First-principles data

amorphous SiO2 with 4.1 OH/nm², reaction PH3 → PH2* + H* (with the H going to the surface's O, opening one of the surface's Si-O bonds), 1.45 nm² cell | optB88-vdW//r2SCAN+rVV10 (remark: r2SCAN+rVV10 missed its lab check on barriers; one patch of a glass that a learned potential made; the slab has a lower form) | activation energy E_a referenced to the adsorbed state 2.44 eV | transition-state energy relative to the separated reactants 1.88 eV
mono-H-terminated Si(110), one H per top-layer Si, etch step I(g) → I (on its neighbour Si), with the surface's Si-Si parted (the first reaction of I• near the Si-Si chain bond of (*Si)(*SiH)2SiI), 1.25 nm² cell | RPBE//r2SCAN+rVV10 (remark: r2SCAN+rVV10 missed its lab check on barriers; a barrierless path may exist; another bond may react more easily; semilocal DFT tends to lower or remove radicals' barriers) | activation energy E_a, referenced to the adsorbed state 0.31 eV | reverse activation barrier, E_a,rev 0.17 eV